Compound; Symmetry; Functional; net magnetic moment μ [μB/atom]
sodium hexafluoroaluminate; R3; r2SCAN; 0.0
KCuS2; C2/c; r2SCAN; 0.0
L21 Ru2TaGa; -; r2SCAN; 0.0
Ca5AsS4; I4/m; r2SCAN+rVV10; 0.1
TaS3; C2/m; r2SCAN+rVV10; 0.0
Ag2CdSiO4; I-4; r2SCAN; 0.0
thallium(I) oxide; P63mc; rev-vdW-DF2; 0.0
(Te2S2)(SO3F)2; P-1; HSE06+D3; 0.0